monoclinic HfO₂ [No. 14], Cu-In pair (Cuᵢ–In_{Hf}), in its lowest form at each charge / HSE (remark: not checked against measurements) / change in formation energy at a hydrostatic volume change of -1.5% (charge +2, Fermi level at the valence band top) 168 meV / change in formation energy at a hydrostatic volume change of +1.5% (charge +2, Fermi level at the valence band top) -195 meV / change in formation energy at -2% biaxial strain in the (001) plane (charge +2, Fermi level at the valence band top) 270 meV / change in formation energy at +2% biaxial strain in the (001) plane (charge +2, Fermi level at the valence band top) -351 meV / change in formation energy at -1% strain under uniaxial stress along [100] (charge +2, Fermi level at the valence band top) 62 meV / change in formation energy at +1% strain under uniaxial stress along [100] (charge +2, Fermi level at the valence band top) -70 meV
initially clean Al(111) with 7.3 F atoms added per nm², recoil ejection of F from the surface, kick along the outward normal to the F atom, which has 1 F-Al bond to the surface and is outermost, 0.83 nm² cell at 0 K / r2SCAN molecular dynamics (remark: this method missed its lab check on differences between elements' cohesive energies; from the kinematics of one elastic head-on hit from behind, so not a sputtering threshold) / minimum He ion energy to give the threshold recoil 14.2 eV / minimum Ne ion energy to give the threshold recoil 8.18 eV / minimum Ar ion energy to give the threshold recoil 9.35 eV / minimum Kr ion energy to give the threshold recoil 13.6 eV / minimum Xe ion energy to give the threshold recoil 18.5 eV / minimum electron energy to give the threshold recoil 66.4 keV
clean Mo(110) surface, band of the up-and-down vibration of H bonded to three Mo (mixed with the in-plane vibration of H bonded to three Mo; one mode per cell) at the reacting site before the step OMe* + H* → MeOH (earlier: MeOH dissociates at a bond to H), 1.1 nm² cell / GGA-PBEsol (remark: not checked against measurements) / infrared intensity (per cell, field normal to the surface) 0.5 km/mol
(101) face of alpha-cristobalite (SiO₂) bearing 4.9 NH₂ groups per square nanometer, Sn atom (in C6H18N3Sn; bonded to 3 N, and to N of the surface) of the adsorbed product of the step N-H* + Sn(NMe2)4 → N-Sn(NMe2)3* + HNMe2, coverage 0.61 per nm² / HSE06 ΔSCF on r2SCAN+rVV10 geometries (remark: not checked against measurements; one of several forms of this termination; the surface is metastable, as it has a lower form; the product may have lower forms) / core-level Sn 3d5/2 binding-energy shift (relative to Sn bonded to 4 N in gaseous Sn(NMe2)4) -0.76 eV
zinc-blende ZnTe, vacancy-Al pair (V_{Te}–Al_{Zn}), charge +1, Cs symmetry, local vibrational mode: the 3rd highest of 4 / r²SCAN (remark: the structure may be metastable in r2SCAN) / harmonic wavenumber 237 cm-1 / harmonic wavenumber (64-site cell, one k-point) 236 cm-1
RuSi [No. 221], Ir diffusing by the vacancy mechanism, on Si's site, paired with a vacancy of Si, rich limits set by the pure elements or spontaneous vacancies, ignoring other compounds / PBEsol on r2SCAN geometries (remark: the same calculation in r2SCAN missed its lab check; an upper bound; diffusion in real samples may be far faster) / activation energy of diffusion with equilibrium vacancies (Ru-rich) 1.72 eV / activation energy of diffusion with equilibrium vacancies (Si-rich) 2.64 eV
the aqueous cleavage of the Si-O bond of SiF3-OSiH3 (a cluster model of SiO2) by HF, 4 further explicit waters, etchant at 1 mol/L, associative path / ωB97M-V/SMD//B3LYP-D4 (remark: this method missed its lab check) / electronic energy of the fourth transition state relative to the separated reactants (Si-O breaks) -50.6 kJ/mol / electronic energy of the product complex relative to the separated reactants -77.5 kJ/mol
wurtzite AlN [P63mc], C on N's site next to Ga on Al's site, in its lowest form at each charge / HSE (remark: not checked against measurements) / lowest principal value of the elastic dipole (positive if it expands the crystal) (charge +1, Fermi level at the valence band top) 3.2 eV / middle principal value of the elastic dipole (positive if it expands the crystal) (charge +1, Fermi level at the valence band top) 8.9 eV / highest principal value of the elastic dipole (positive if it expands the crystal) (charge +1, Fermi level at the valence band top) 12.2 eV
NbCl₄(C₂H₄) + Cl⁺ + 2e⁻ channel in the electron ionization of gas-phase NbCl₅(C₂H₄) / PBE0-D3(BJ)//ωB97X-D3(BJ) (remark: not checked against measurements) / thermochemical threshold energy at 0 K 15.79 eV
supported Pd_3 cluster on bare RuO₂(110), lowest flat-lying form / GGA-PBEsol (remark: the slab's magnetism may be an artefact) / shortest Pd-Pd distance within the cluster 2.57 Å / shortest distance to a surface O atom 2.01 Å / net Bader charge on the cluster 0.71 e / net Hirshfeld spin moment on the cluster 0.3 μB / adhesion energy against the free cluster frozen in this shape (positive if bound) 5.12 eV
beta-Ga₂O₃ [No. 12], Cd-for-Ga substitution (Cd_{Ga}), charge 0, spin 1/2, on the Ga site with 6 O at a mean 2.00 Å, about C1 symmetry, nucleus: O with 2 Ga at 1.80 to 1.81 Å and 1 Cd at 2.11 Å, 3.19 Å from the atom with the most spin / DD-PBE0 on HSE06 geometries / isotropic ¹⁷O hyperfine coupling a -11.3 MHz / axial ¹⁷O hyperfine coupling b (A∥ = a + 2b) -8.31 MHz / quadrupole coupling eQVzz/h of ¹⁷O 6.60 MHz / net spin on the atom (in its Voronoi cell) 0.046 electrons
In-Ga-O in the amorphous phase (In:Ga at. ratio 1:2), O atom (neighbours Ga at 1.86 Å (which has 4 O), Ga at 1.89 Å (5 O), In at 2.10 Å (5 O); 2.72 Å from the defect) at an O vacancy (charge 0; the missing O was bonded to 2 Ga; nearest metals Ga at 1.6 Å, Ga at 1.7 Å, Ga at 2.6 Å, In at 3.3 Å and In at 3.5 Å) / r²SCAN (remark: such values missed their lab check; a learned potential made the glass) / quadrupole coupling C_Q of ¹⁷O 5.45 MHz / field-gradient asymmetry η 0.54
SiO₂-covered Si(110), interstitial O (charge 0; 7.9 Å into the Si from the interface; nearest its centre are O at 0.0 Å, Si at 1.6 Å and Si at 1.6 Å) in a stack / PBEsol on HSE06 geometries (remark: atoms' shifts narrowly missed their lab check; one small model of the interface) / initial-state Si 2p binding-energy shift caused by the defect (mean over 2 atoms 1.6 Å from the defect's centre) 0.22 eV / initial-state Si 2p binding-energy shift caused by the defect (one atom 2.9 Å from the defect's centre) -0.17 eV / initial-state Si 2p binding-energy shift caused by the defect (mean over 2 atoms 3.0 Å from the defect's centre) -0.17 eV / initial-state Si 2p binding-energy shift caused by the defect (mean over 2 atoms 3.2 Å from the defect's centre) -0.14 eV / initial-state Si 2p binding-energy shift caused by the defect (one atom 3.3 Å from the defect's centre) -0.12 eV / initial-state Si 2p binding-energy shift caused by the defect (mean over 4 atoms 3.7 Å from the defect's centre) 0.06 eV
In-Ga-Zn oxide (amorphous, 2:3:1 metal atomic ratio), O atom (bonded to 3 In and 1 Zn; 2.78 Å from the defect) at interstitial H (charge -1; as H on metal; nearest metals Ga at 1.7 Å, In at 1.9 Å, Ga at 2.8 Å, Ga at 3.0 Å and Ga at 3.0 Å) / r²SCAN (remark: not checked against measurements; a learned potential made the glass; usually not the lowest form at this charge; without the cell's charged background, about 0.2 eV higher per unit of positive charge; with the core hole its sign may differ) / initial-state O 1s binding-energy shift (relative to its element's mean in the defect-free film) -0.38 eV / initial-state O 1s binding-energy shift (relative to the same atom without the defect) -0.12 eV
HfO₂/SiO₂ gate stack on Si(001), Si atom (bonded to 1 O at 1.62 Å and 3 Si at 2.33 to 2.35 Å; bonded to the added O; 2.8 Å into the Si from the Si/SiO2 interface at the channel's upper face) at interstitial O (charge 0; 3.5 Å into the Si from the Si/SiO2 interface at the channel's upper face) in a stack / r2SCAN ΔSCF on HSE06 geometries (remark: atoms' shifts narrowly missed their lab check; one small model of the interface; the frozen core made Si's shifts 12% too large in test molecules) / core-level Si 2p binding-energy shift (relative to the same atom without the defect) 0.61 eV
Ni₂Al₃ [No. 164], F randomly substituted for Ni, 6.0 per 100 lattice sites, or 15% of the Ni sites, atoms at rest, averaged over directions / PBEsol + Kubo-Greenwood (remark: many defects may have changed form on relaxing) / residual resistivity 114 μΩ cm / residual resistivity per defect concentration 19 μΩ cm per % of sites
amorphous InGaZnO₄ surface with 6.9 OH groups per nm², band of the bend of OH bonded to two Zn (mixed with the bend of OH bonded to Ga and Zn; the higher in wavenumber of 2 such; 2 modes per cell) at the reacting site after the step O-H* + O-AlCl2* → (O)2AlCl* + HCl (earlier: AlCl3 monomer binds at O-H and loses Cl as HCl), 1.2 nm² cell / r2SCAN+rVV10 (remark: one small patch, and a learned potential made the glass; other bonds also changed, which the equation doesn't show; the product may have lower forms) / share of the named motion in the band 43 %
acetylacetone (enol) adsorbed on fluorinated rutile GeO2(110), with 5.6 terminal F and 5.6 bridging F per nm², coverage 0.93 per nm², intact / r2SCAN+rVV10 (remark: the gap nearly closes, so it's sensitive to the cell and method) / net Bader charge on the adsorbate 0.14 e / vacuum level shift on adsorption -0.94 eV
amorphous In2O3, O atom (bonded to 4 In; 3.99 Å from the defect) at interstitial H (charge -1; as a hydroxyl; nearest metals In at 2.6 Å, In at 2.7 Å, In at 2.9 Å, In at 3.2 Å and In at 3.2 Å) / r²SCAN (remark: not checked against measurements; a learned potential made the glass; metals trap two of the electrons, and in HSE06 such forms are almost never as stable as charge +1; includes a lasting rearrangement of the glass; without the cell's charged background, about 0.2 eV higher per unit of positive charge; with the core hole its sign may differ) / initial-state O 1s binding-energy shift (relative to its element's mean in the defect-free film) 0.35 eV / initial-state O 1s binding-energy shift (relative to the same atom without the defect) 0.19 eV
F interstitial in amorphous Ga-Zn-O (Ga:Zn = 5:1), charge -1, as a fluoride ion, with F bonded to Ga at 2.09 Å, Ga at 2.10 Å, Ga at 2.23 Å, Ga at 2.30 Å / r²SCAN (remark: a learned potential made the glass) / highest harmonic wavenumber of the defect's atoms, with the host held 402 cm-1 / Bader charge of that F -0.82 e
wurtzite ZnO [No. 186], Ni interstitial defect (Niᵢ), charge +2, 2 unpaired electrons, no free-carrier scattering, 1e20 defects/cm³ / PBEsol (partly with r2SCAN force constants) + T-matrix and Boltzmann transport (remark: the same calculation in r2SCAN missed its lab check on dopants that give free carriers; the defect's scattering is probably a little low; leaves out scattering by the defect's spin or reorientation) / mean phonon-defect scattering rate (1.5 THz) 5.0 ns⁻¹ / mean phonon-defect scattering rate (2 THz) 47 ns⁻¹ / mean phonon-defect scattering rate (3 THz) 84 ns⁻¹ / mean phonon-defect scattering rate (4 THz) 89 ns⁻¹
hydrogen-terminated Ge(111) surface, reaction Si2Cl6(g) + H* → SiCl3* + SiHCl3(g) (exchange with a surface group; the two bonds swap partners) at a surface Ge atom, 1.25 nm² cell / RPBE//r2SCAN+rVV10 (remark: not checked against measurements) / activation barrier (from the adsorbed state) 2.91 eV / transition-state energy (relative to the separated reactants) 3.12 eV / reverse barrier (from the adsorbed products) 3.00 eV / overall barrier (largest rise from any state to a later one, desorption included) 3.12 eV
the reaction SiCl4* → SiCl3* + Cl* on Si-terminated Mo3Si(110) precovered with 3.7 PF3 per nm², 1.35 nm² cell / RPBE//rev-vdW-DF2 (remark: a lower path may have been missed; DFT didn't follow the whole path; the reactant is unbound in this method, so this means little) / activation barrier from the adsorbed reactant 1.65 eV
wurtzite GaN [P63mc], B on Ga's site next to Zn on Ga's site, charge 0, spin 1/2, about C1 symmetry, nucleus: Ga with 4 N at 1.92 to 1.94 Å, 1.94 Å from the atom with the most spin / HSE (remark: the isotropic part lacks core polarization) / principal ⁶⁹Ga hyperfine value (smallest in size) -88.6 MHz / principal ⁶⁹Ga hyperfine value (middle in size) -96.4 MHz / principal ⁶⁹Ga hyperfine value (largest in size) -100 MHz